Computed values

PBEsol ΔSCF on r2SCAN geometries predicts that a magnesium-for-titanium substitution in anatase titanium dioxide (I41/amd) (charge -2, atom: Ti with 6 O at 1.87 to 2.04 Å, 3.0 Å from the defect) (remark: such values missed their lab check, which had only other elements) has a ΔBE(Ti 2p) vs. defect-free bulk of -0.26 eV.
r2SCAN ΔSCF gives a Ti atom (bonded to 1 O at 1.89 Å and 6 N at 2.07 to 2.33 Å; bonded to the added O; 2.1 Å into the electrode from the electrode's outer plane) at interstitial O (3.2 Å into the electrode from the electrode's outer plane) in a stack of amorphous HfO2 sandwiched between TiN(001) electrodes (remark: atoms' shifts narrowly missed their lab check; one small model of the interface; the stack has a lower, rebuilt form) a Ti 2p binding energy shift with respect to the same atom without the defect of 0.26 eV.